At the ωB97M-V//ωB97X-D3(BJ) level, gaseous Ir(MeCp)2 (name: bis(methylcyclopentadienyl)iridium) shows a C 2p share of the extra electron's orbital in the relaxed anion of 49 %, a Ir 5d share of the extra electron's orbital in the relaxed anion of 42 % and a root-mean-square radius of the extra electron's orbital in the relaxed anion of 2.1 Å.
At the HSE06 ΔSCF on r²SCAN geometries level, Li on the Zn site (Li(Zn)) in zincite (ZnO) (charge -1, atom: Zn with 4 O at 1.93 to 2.01 Å, 3.2 Å from the defect) (remark: such values missed their lab check, which had only other elements) shows a core-level Zn 2p binding-energy shift (relative to the perfect crystal) of -0.53 eV.
At the ωB97X-D3(BJ) level, gaseous Al(CH3CH(CH3)O)(SiH2CH3)(CH3) shows a dipole moment of 0.94 D.
At the HSE06 on r²SCAN geometries level, an extra Ge atom in amorphous Si3N4 (charge 0, mean over cells) (remark: not checked against measurements; a learned potential made the glass; the guest binds to a flaw of the glass in some cells; a lower path may be missing) shows a barrier to migrate 10 Å from its lowest site of 4.36 eV.
According to PW6B95-D3(BJ)//ωB97X-D3(BJ), the vapor-phase abstraction reaction of TiBr4 with hydrogen atoms producing TiBr3 and HBr (remark: the same calculation in ωB97M-V missed its lab check on transition metals' reaction enthalpies) has a reaction enthalpy at 298 K of -65.6 kJ/mol.
According to HISS, an N dangling bond (backed by three Ga) with added H near the interface of Al2SiO5 on GaN(0001) (1.3 Å into the GaN from interface 2, the N face, (000-1), of GaN against Al2SiO5) (remark: one site in one model; a lower structure may be missing; not checked against measurements) has a binding energy (positive if bound) relative to a free H atom (charge 0 before and after) of 4.88 eV, a binding energy (positive if bound) relative to a free H atom (Fermi level at the VBM of GaN) of 4.88 eV, a binding energy (positive if bound) relative to a free H atom (Fermi level at mid-gap of GaN) of 4.63 eV and a binding energy (positive if bound) relative to a free H atom (Fermi level at the CBM of GaN) of 2.61 eV.
According to DFT-PBEsol, antipolar orthorhombic (Pbca) ZrO2 with Sn on 3.12% of the cation sites (stress-free, one quasi-random Zr31SnO64 cell) (remark: not checked against measurements) has a shortest edge of the pseudocubic cell of 5.022 Å, a middle edge of the pseudocubic cell of 5.071 Å and a longest edge of the pseudocubic cell of 5.247 Å.
According to DFT-r2SCAN, C on Si's site next to C on Si's site in 4H-SiC (P63mc) (4H polytype, charge +2, C1 symmetry) (remark: the structure may be metastable in r2SCAN; the structure changed as it relaxed; further local modes may be missing) has a bond length C-C (the shortest at the defect) of 1.495 Å, a mean distance from C to 3 C neighbours (for the defect's C with the longer distance to its nearest C) of 1.530 Å and a net spin moment of 0 μB.
At the r²SCAN+rVV10 level, monoclinic (P21/c) Hf0.5Zr0.5O2 with Ge on 6.25% of the cation sites (clamped to the polar phase's (111) plane at +3% biaxial strain, in its own lowest orientation, one quasi-random Hf15Zr15Ge2O64 cell) shows a density of 7.977 g/cm³ and an effective polar phonon frequency of 333 cm-1.
At the optB88-vdW//rev-vdW-DF2 level, orthorhombic IrF6 (remark: open d shells are described poorly without a U; only collinear orders in a small cell were searched) shows a net magnetic moment per formula unit of 0.00 μB and a largest atomic moment of 1.63 μB.
At the rev-vdW-DF2 level, Al adatom layer on the (321) face of molybdenum (cell cross-section 1.11 nm^2) (remark: not checked against measurements; lies above a mixture of thinner and denser layers in rev-vdW-DF2) shows a mean formation energy per adsorbate (3.6 per nm², against Al(s)) of -1.39 eV, a mean formation energy per adsorbate (7.2 per nm², against Al(s)) of -1.28 eV, a mean formation energy per adsorbate (9.0 per nm², against Al(s)) of -1.20 eV, a mean formation energy per adsorbate (11.7 per nm², against Al(s)) of -1.05 eV, a mean formation energy per adsorbate (12.6 per nm², against Al(s)) of -0.99 eV and a mean formation energy per adsorbate (14.4 per nm², against Al(s)) of -0.88 eV.
According to r²SCAN + spin-orbit coupling + Boltzmann transport with a constant mean free path, scandium palladium silicide (Sc5Pd4Si6) (Immm) (r2SCAN-relaxed structure, a < b < c) (remark: not checked against measurements) has a transverse orbital magnetoresistance Δρ/ρ (averaged over three axes, with field times mean free path at 100 T nm) of 3.5 %, a transverse orbital magnetoresistance Δρ/ρ (averaged over three axes, with field times mean free path at 1000 T nm) of 84 %, a longitudinal orbital magnetoresistance Δρ/ρ (averaged over three axes, with field times mean free path at 100 T nm) of 1.7 % and a longitudinal orbital magnetoresistance Δρ/ρ (averaged over three axes, with field times mean free path at 1000 T nm) of 32 %.
At the TASK on r²SCAN geometries level, crystalline InGaZnO4 (R3m) at a substitutional Al doping level of 1.4×10²¹/cm³ (Zn-site fraction 11.1%) (gallium and zinc occupying different crystal layers, neutral dopant superlattice, r2SCAN cell parameters of the undoped host, SOC excluded) (remark: the same calculation in HSE06 missed its lab check) shows an optical effective mass along c (undoped host with as many electrons in rigid bands) of 0.557 m_e and an optical effective mass perpendicular to c (undoped host with as many electrons in rigid bands) of 0.444 m_e.
At the HSE06 ΔSCF level, a Si atom (bonded to 3 O at 1.62 to 1.67 Å and 1 Si at 2.35 Å; 1.4 Å from the defect's centre; 3.1 Å into the amorphous SiO2 from the interface) at an O vacancy (charge 0; 4.0 Å into the amorphous SiO2 from the interface) in a stack of SiO2/Si3N4 interface (remark: atoms' shifts narrowly missed their lab check; one small model of the interface; the frozen core made Si's shifts 12% too large in test molecules; includes this model's interface dipole) shows a core-level Si 2p binding-energy shift (relative to the mean line inside the amorphous Si3N4 without the defect) of 0.80 eV.
According to r²SCAN+rVV10, Ga/1T-TiS2 monolayer with one upper-face S monovacancy (one Ga atom, no substrate) (adsorption site on approach from below) (remark: this method missed its lab check) has a height above the sheet's mid-plane of -3.12 Å.
According to r²SCAN+rVV10, the reaction Mo(cht)(CO)3 → C10H7MoO3* + H* (by C-H scission; Mo(cht)(CO)3 = tricarbonyl(cycloheptatriene)molybdenum) on Cu2O(100) with 5.6 bridging OH/nm² (model of native copper oxide) (simulation cell cross-section 1.43 nm²) has a length of the new H-O bond in the product of 1.00 Å and a length of the new C-Cu bond in the product of 1.89 Å.
At the DD-PBE0 level, the N dopant at the O site of amorphous In-Ga-O with cation ratio In:Ga = 1:1 (on a threefold-coordinated O site with Ga neighbors at 1.85, 1.88 and 2.04 Å in the pristine host) (remark: a learned potential made the glass; not checked against measurements, and a related check on crystals missed; a single hole may be bound too weakly; one site in one model) shows a transition level below conduction band (+1/0) of 0.58 eV, a transition level below conduction band (0/-1) of 1.12 eV, a transition level above valence band (+1/0) of 3.13 eV and a transition level above valence band (0/-1) of 2.59 eV.
At the optB88-vdW//rev-vdW-DF2 level, surface decomposition of SiHI2* to SiHI* + I* on the Si termination of Mo3Si(110) (remark: the same calculation in rev-vdW-DF2 missed its lab check) shows an activation barrier from the adsorbed reactant of 0.21 eV.
At the LAK on r²SCAN geometries level, an O atom (bonded to 2 In and 1 Ga at 1.86 to 2.15 Å) in amorphous InGaZnO_x (In/Ga/Zn molar ratio 2/1/1) (melt-quench model no. 4, without defects) (remark: such values missed their lab check; a learned potential made the glass) shows a quadrupole coupling C_Q of ¹⁷O of 4.80 MHz.
According to B2GP-PLYP-D3(BJ)//ωB97X-D3(BJ), the gas-phase dissociative ionization e⁻ + Ti(MeCp)Br3 → Ti(MeCp)Br2⁺ + Br + 2 e⁻ (remark: not checked against measurements) has a thermochemical threshold energy at 0 K of 10.54 eV.
At the r²SCAN+rVV10 level, 1-hexyne adsorbed on OH-terminated amorphous Al2O3 (7.2 OH nm⁻²) (simulation cell cross-section 1.11 nm²) (remark: includes a surface proton's move; one patch of a glass that a learned potential made; the slab has a lower form) shows a change in the cell's dipole moment on adsorption (positive if its positive end points outward) of 0.01 e Å, a zero-point correction to the adsorption energy of 0.04 eV and a harmonic entropy of adsorption (250 °C, 1 bar) of -171 J/(mol K).
At the DFT-r2SCAN level, Ca and Hf co-doped wurtzite AlN (25% and 25% of cation sites, respectively) (fully relaxed, single Al24Ca12Hf12N48 SQS) shows a static permittivity perpendicular to c (at fixed strain) of 10.38 and a static permittivity along c (at fixed strain) of 13.94.
According to r²SCAN+rVV10 on rescaled rev-vdW-DF2 geometries, Hf in place of one Ti atom 1.3 Å below the Al-terminated Al3Ti(110) surface (remark: the same calculation in rev-vdW-DF2 missed its lab check on pure metals; reference state: run without spin, though it may be magnetic) has a segregation energy (from the like site 4.0 Å deep, negative if this site is favored) of -0.02 eV.
According to HSE06 ΔSCF, an Al atom (bonded to 4 O at 1.73 to 1.96 Å; 2.2 Å from the defect's centre; 1.7 Å into the amorphous Al2O3 from the interface) at an O vacancy (charge +2; 3.3 Å into the amorphous Al2O3 from the interface) in a stack of Al2O3 on cation-terminated In0.5Ga0.5As(001) (remark: atoms' shifts narrowly missed their lab check; one small model of the interface; the alloy is an ordered stand-in; the frozen core made Al's shifts 12% off in test molecules) has a core-level Al 2p binding-energy shift (relative to the same atom without the defect) of 0.99 eV.